DFT results

HSE predicts that Sc3AsS2 in P-3m1 has an electronic density of states near the Fermi level (within about 0.2 eV) of 0.362 states/eV per atom.
HSE gives intermetallic Ni2PtAl3 in No. 65 (at the lattice parameters of Ni2CuAl3) an electronic density of states near the Fermi level (within about 0.2 eV) of 0.275 states/eV per atom.
HSE predicts that intermetallic MgTi2Zr in No. 99 has an electronic density of states near the Fermi level (within about 0.2 eV) of 0.578 states/eV per atom.
optB88-vdW predicts that zirconium titanium lead nitride (ZrTiPbN2) in No. 63 has an electronic density of states near the Fermi level (within about 0.2 eV) of 0.311 states/eV per atom.
HSE predicts that ZrAgSn in I4mm (on the lattice of ZrAgAl) has an electronic density of states near the Fermi level (within about 0.2 eV) of 0.431 states/eV per atom and an average band velocity magnitude at EF of 5.732 10⁵ m/s.
HLE17 predicts that titanium osmium germanide (TiOs2Ge) in No. 225 has an electronic density of states near the Fermi level (within about 0.2 eV) of 0.034 states/eV per atom.
GGA-PBEsol predicts that intermetallic YTiZr in No. 156 has an electronic density of states near the Fermi level (within about 0.2 eV) of 1.643 states/eV per atom, an average band velocity magnitude at EF of 2.488 10⁵ m/s, a VRH shear modulus G of 23.13 GPa, a Young's modulus E in the Hill approximation of 62.56 GPa, an elastic stiffness constant C11 of 108.8 GPa and an elastic stiffness constant C12 of 65.08 GPa.
optB86b-vdW gives HfRhPtAl in I-4m2 an electronic density of states near the Fermi level (within about 0.2 eV) of 0.220 states/eV per atom and an average band velocity magnitude at EF of 3.712 10⁵ m/s.
r2SCAN+SOC predicts that intermetallic Cd4Cu in No. 139 (at the lattice parameters of Au4Cu) has an electronic density of states near the Fermi level (within about 0.2 eV) of 0.281 states/eV per atom.
r2SCAN+SOC predicts that intermetallic TiNbWAg in No. 47 has an electronic density of states near the Fermi level (within about 0.2 eV) of 0.864 states/eV per atom and an average band velocity magnitude at EF of 3.480 10⁵ m/s.
HSE06+D3(BJ) gives ordered PtSe1.5Te0.5 in No. 156 (P = 0.5 GPa) an electronic density of states near the Fermi level (within about 0.2 eV) of 0.217 states/eV per atom.
r²SCAN predicts that intermetallic Ni2AuIn2 in No. 156 has an electronic density of states near the Fermi level (within about 0.2 eV) of 0.502 states/eV per atom, an orientationally averaged unscreened plasma frequency of 5.710 eV, an intraband plasma energy for polarisation parallel to the basal plane of 6.334 eV, a c-axis Drude plasma frequency of 4.190 eV, a direction-averaged ρλ of 10.27 10⁻¹⁶ Ω m² and an in-plane ρλ product of 8.531 10⁻¹⁶ Ω m².
GGA-PBEsol gives intermetallic Ni5Cu in No. 123 an electronic density of states near the Fermi level (within about 0.2 eV) of 1.470 states/eV per atom, a spin polarisation in the vicinity of the Fermi level of -74.53 % and a largest atomic spin magnetic moment of 0.682 μ_B.
vdW-DF-C09 predicts that vanadium silicide (VSi) in No. 198 has an electronic density of states near the Fermi level (within about 0.2 eV) of 0.494 states/eV per atom.
GGA-PBEsol predicts that intermetallic Pt2NiGa in No. 123 (under +2.25% shear between [001] and [100]) has an electronic density of states near the Fermi level (within about 0.2 eV) of 0.813 states/eV per atom, an average band velocity magnitude at EF of 2.900 10⁵ m/s, a spin polarisation in the vicinity of the Fermi level of -10.14 %, a largest atomic spin magnetic moment of 0.351 μ_B, an E(ε) − E(0) of 2.255 meV per atom and a shear stress σs of 2.304 GPa.
DFT-LDA predicts that C3NNb6 in No. 146 has an electronic density of states near the Fermi level (within about 0.2 eV) of 0.543 states/eV per atom.
r²SCAN predicts that intermetallic Nb3In in No. 123 (remark: doubtful) has an electronic density of states near the Fermi level (within about 0.2 eV) of 0.605 states/eV per atom and an average band velocity magnitude at EF of 3.111 10⁵ m/s.
r²SCAN gives intermetallic MnRh2Ga in No. 225 ([001] axis strained uniaxially by -1.5%) an electronic density of states near the Fermi level (within about 0.2 eV) of 0.574 states/eV per atom, an average band velocity magnitude at EF of 3.215 10⁵ m/s, a spin polarisation in the vicinity of the Fermi level of 62.80 %, a largest atomic spin magnetic moment of 3.840 μ_B, an E(ε) − E(0) of 1.812 meV per atom and a uniaxial tensile stress (negative in compression) of -2.915 GPa.
HSEsol predicts that ordered Hf0.5Zr1.5In in No. 164 has an electronic density of states near the Fermi level (within about 0.2 eV) of 0.830 states/eV per atom.
GGA-PBEsol predicts that ordered W0.5Mo0.5Rh in No. 123 has an electronic density of states near the Fermi level (within about 0.2 eV) of 0.479 states/eV per atom, an average band velocity magnitude at EF of 7.146 10⁵ m/s, a VRH shear modulus G of 167.6 GPa, a Young's modulus E in the Hill approximation of 426.1 GPa, an elastic stiffness constant C11 of 625.5 GPa and an elastic stiffness constant C12 of 99.99 GPa.
WC gives intermetallic Ca3Cu2 in No. 164 an electronic density of states near the Fermi level (within about 0.2 eV) of 0.887 states/eV per atom.
DFT-LDA gives ZrTaRu in I4mm an electronic density of states near the Fermi level (within about 0.2 eV) of 0.423 states/eV per atom and an average band velocity magnitude at EF of 5.425 10⁵ m/s.
DFT-LDA predicts that intermetallic Zr3PtPd2Al3 in No. 189 has an electronic density of states near the Fermi level (within about 0.2 eV) of 0.725 states/eV per atom.
SCAN predicts that nickel zirconium germanide (Ni2ZrGe2) in No. 139 has an electronic density of states near the Fermi level (within about 0.2 eV) of 0.556 states/eV per atom.